{"compound": "davemaoite (CaSiO₃)", "space_group": "Pm3̄m", "system": "S_{O}, sublattice concentration 1/24", "method": "MGGAC", "calculated maximum gap around the Fermi energy [eV]": 3.990, "calculated HOMO-LUMO energy gap ΔEHL [eV]": 3.990}
{"compound": "ilmenite-type ZnSiO3", "space_group": "R-3", "system": "(11-20) surface, 9.5 Å film", "method": "r²SCAN", "electron affinity [eV]": 3.8}
{"compound": "Hf2Ti3Nb3C4", "space_group": "P3m1", "system": "N substituting for C (site 3 of 4), 1 in 16", "method": "r²SCAN", "energy of substitution [eV]": -1.4}
{"compound": "Ca₂LaY(110)", "space_group": "P4mm", "system": "film thickness 10.5 Å", "method": "r2SCAN+SOC", "remark": "doubtful: it includes the strain energy of another functional's geometry", "surface energy per unit area [J/m^2]": 0.7}